Computed values

When F on O's site next to Y on Hf's site in monoclinic HfO2 in P21/c (charge 0, on the O site with 3 Hf at 2.04 to 2.14 Å, atom: Y with 6 O at 2.15 to 2.33 Å and 1 F at 2.24 Å, part of the defect) is calculated with PBEsol ΔSCF on r²SCAN geometries (remark: such values missed their lab check, which had only other elements), the Y 3d core-level binding energy shift relative to substitutional Y on the Hf site in charge state -1 is 0.54 eV.

We ran PBEsol ΔSCF on r²SCAN geometries on the Y_Al–N_i pair in AlN (aluminium nitride) (charge -3, atom: Y with 5 N at 2.13 to 2.40 Å, part of the defect) (remark: such values missed their lab check, which had only other elements) and found that its Y 3d core-level binding energy shift relative to substitutional Y on the Al site in charge state 0 is -1.82 eV.

We ran HSE06 ΔSCF on r²SCAN geometries on a vacancy of O next to interstitial H in cubic Y2O3 in Ia-3 (charge +1, atom: Y with 5 O at 2.19 to 2.30 Å and 1 H at 2.38 Å, 2.4 Å from the defect) (remark: such values missed their lab check, which had only other elements; the H fills the vacancy) and found that its ΔEB(Y 3d) relative to the same site in the perfect lattice is 0.45 eV and its Y 3d XPS chemical shift vs. the mean of all yttrium sites in the defect-free crystal is 0.42 eV.

When the Y_La–O_i pair in A-type lanthanum sesquioxide (charge +2, on the O site with 4 La at 2.37 to 2.45 Å, atom: Y with 6 O at 2.20 to 2.33 Å, part of the defect) is calculated with HSE06 ΔSCF on r²SCAN geometries (remark: such values missed their lab check, which had only other elements), the Y 3d core-level binding energy shift relative to substitutional Y on the La site in charge state 0 is -0.05 eV.

When the N_O–Y_Hf pair in ordered Hf0.5Zr0.5O2 in Pc (polar orthorhombic phase, Hf and Zr in alternate (001) planes, charge 0, on the O site with 2 Zr at 2.04 to 2.16 Å and 1 Hf at 2.13 Å, atom: Y with 7 O at 2.17 to 3.02 Å and 1 N at 2.40 Å, part of the defect) is calculated with r²SCAN ΔSCF (remark: such values missed their lab check, which had only other elements), the Y 3d core-level binding energy shift relative to substitutional Y on the Hf site in charge state -1 is 0.16 eV, the Y 3d initial-state CLS vs. Y_Hf (q = -1) is 0.23 eV and the final-state contribution to the Y 3d core-level shift relative to Y on the Hf site in charge state -1 is -0.07 eV.

When the F_O–Y_Zr pair in m-zirconium(IV) oxide (charge 0, on the O site with 3 Zr at 2.05 to 2.16 Å, atom: Y with 6 O at 2.16 to 2.34 Å and 1 F at 2.24 Å, part of the defect) is calculated with PBEsol ΔSCF on r²SCAN geometries (remark: such values missed their lab check, which had only other elements), the Y 3d core-level binding energy shift relative to substitutional Y on the Zr site in charge state -1 is 0.47 eV.